First-principles data

| Compound | Symmetry | Case | Method | Result |
|---|---|---|---|---|
| tetragonal Mg5Au4Bi | P4/mmm, #123 | - | r²SCAN | formation energy -0.5 eV/atom |
| Ti8C5 | R-3m | - | r²SCAN | resistivity at 300 K of a square wire 8 nm wide in r2SCAN, with any correction for spin-orbit coupling 78.7 μΩ cm; Drude lifetime of the electrons at 300 K in r2SCAN, with any correction for spin-orbit coupling 30.5 fs; phonon-limited resistivity at 77 K by Ziman's formula in r2SCAN, with any correction for spin-orbit coupling 2.32 μΩ cm; plasma energy in r2SCAN, with any correction for spin-orbit coupling 1.92 eV; rise of the phonon-limited resistivity with temperature at 300 K in r2SCAN, with any correction for spin-orbit coupling 0.477 % per K; ratio of the highest to the lowest resistivity by direction 1.23 |
| rhombohedral ordered Mg0.5Zn0.5Te0.5Se0.5 | R3m, #160 | - | r2SCAN+rVV10 | lattice thermal conductivity along a at 300 K by the Boltzmann equation in r2SCAN 14.95 W/(m K); lattice thermal conductivity along b at 300 K by the Boltzmann equation in r2SCAN 14.95 W/(m K); lattice thermal conductivity along c at 300 K by the Boltzmann equation in r2SCAN 11.13 W/(m K); free path beyond which half of the heat is carried at 300 K by the Boltzmann equation in r2SCAN 115.7 nm; mean lattice thermal conductivity with one isotope of each element at 300 K by the Boltzmann equation in r2SCAN 14.31 W/(m K); share of the heat-carrying phonons' scattering that is by four-phonon collisions at 300 K by the Boltzmann equation in r2SCAN 16.0 % |
| cubic Lu2MgTe4 | Fd-3m, #227 | - | Boltzmann equation in the hybrid HSE06 | share of the lattice thermal conductivity that is tunnelling between modes at 300 K by the Boltzmann equation in HSE06 3.60 %; ratio of the best direction's lattice thermal conductivity to the worst's at 300 K by the Boltzmann equation in HSE06 1.00; lattice thermal conductivity in HSE06 at 300 K in the worst direction 3.55 W/(m K); mean width of the phonons, as a share of their frequency, at 300 K by the Boltzmann equation in HSE06 1.44 %; mean lattice thermal conductivity at 300 K by the Boltzmann equation in HSE06 3.55 W/(m K) |
| cubic Nd6TmS8 | Fm-3m, #225 | - | Meep, on r2SCAN | wire-grid extinction ratio at 365 nm 1.8 dB; wire-grid transmittance at 365 nm 91 % |
| spinel Lu2CdS4 | - | - | r²SCAN | electron effective mass 0.27 m_e |
| tetragonal SrY2O2 | I4/mmm, #139 | wavelength: 1550, thickness: 10 | PBEsol | least plasma energy over polarisations 1.33 eV; ratio of the second-greatest to the greatest of the three principal plasma energies 1; width of the clear window above the lowest plasmon 0.00 eV; reflectance at 1550 nm 66 %; plasmonic quality −ε1/ε2 at 1550 nm 2.05; lightness L* 62 |
| rhombohedral Y3MnNi8 | R3m, #160 | - | PBEsol | mean spin polarisation of a current that phonons alone scatter 15 %; largest spin polarisation along any direction of a current that phonons alone scatter 19 %; size of the mean spin polarisation of a current that phonons alone scatter 15 %; phonon-limited resistivity at 300 K along the best direction 32.60 μΩ cm |